First-principles data

HSE06 on r2SCAN geometries predicts that an O atom (bonded to 1 In, 1 Ga and 2 Zn; 3.12 Å from the defect) at an O vacancy holding one H (charge +1; as H on metal; the missing O was bonded to 3 In; nearest metals In at 2.0 Å, In at 2.1 Å, In at 2.3 Å, Zn at 3.1 Å and In at 3.1 Å) in amorphous-phase InGaZnO4 (remark: such values missed their lab check; a learned potential made the glass) has a quadrupole coupling C_Q of ¹⁷O of 2.35 MHz.